Computed values

r2SCAN predicts that a platinum-on-silver substitution (Pt(Ag)) in Ti2Pd3Ag (P4mm) (substitution level 1/4) has a DOS within ~0.4 eV of EF of 0.497 states/eV per atom.
HSE06 gives a titanium-on-zirconium substitution (Ti(Zr)) in Zr2V3Mn (R-3m) (substitution level 1/8) a DOS within ~0.4 eV of EF of 0.783 states/eV per atom.
rev-vdW-DF2 predicts that Re substituting for V in D022 VAl3 (I4/mmm) (1 in 9) has a DOS within ~0.4 eV of EF of 0.375 states/eV per atom.
optPBE-vdW predicts that a zinc-on-molybdenum substitution (Zn(Mo)) in Mo3Ir (Pm-3n) (substitution level 1/24) has a DOS within ~0.4 eV of EF of 1.034 states/eV per atom.
MS-B86bl gives Sc2AlSi2 (C2/m) a DOS within ~0.4 eV of EF of 0.439 states/eV per atom.
HISS gives a neutral gallium antisite on the indium site (Ga(In)) in InGa3AsSb3 (R3m) (32 atoms/cell) a DOS within ~0.4 eV of EF of 0.033 states/eV per atom.
SOGGA gives Nb5Ga2Sb (I4/mcm) a DOS within ~0.4 eV of EF of 0.376 states/eV per atom.
r2SCAN+rVV10 gives a neutral Co vacancy in TiCo2B4 (Immm) (35-atom cell) a DOS within ~0.4 eV of EF of 0.406 states/eV per atom.
HSE06 predicts that a niobium-on-titanium substitution (Nb(Ti)) (12-fold site) in TiW (R3) (substitution level 1/16) has a DOS within ~0.4 eV of EF of 0.603 states/eV per atom.
rev-vdW-DF2 gives HfPd4Al3 (R-3m) a DOS within ~0.4 eV of EF of 0.451 states/eV per atom.
PBEsol gives Sn substituting for Zr (site 2 of 4) in Zr4NbC2N3 (R3m) (25% Sn) a DOS within ~0.4 eV of EF of 0.229 states/eV per atom.
rMS-RPBEl gives a neutral ruthenium vacancy (V(Ru)) in Ta2W2Ru (I4/mmm) (25 atoms/cell) a DOS within ~0.4 eV of EF of 0.542 states/eV per atom.
rev-vdW-DF2 predicts that MgScRhPt (F-43m) (remark: doubtful) has a DOS within ~0.4 eV of EF of 0.399 states/eV per atom.
r2SCAN+SOC gives Sr2Ca4La (P3m1) a DOS within ~0.4 eV of EF of 1.323 states/eV per atom.
PBEsol gives a neutral calcium vacancy (V(Ca)) in Ca2Cu4Zn3Al (P-4m2) (30 atoms/cell) a DOS within ~0.4 eV of EF of 0.433 states/eV per atom.
PBEsol predicts that La2MnAuN (P4/mmm) has a DOS within ~0.4 eV of EF of 0.768 states/eV per atom, a spin polarization ratio near the Fermi energy of -25.97 % and a largest on-site spin moment of 0.727 μ_B.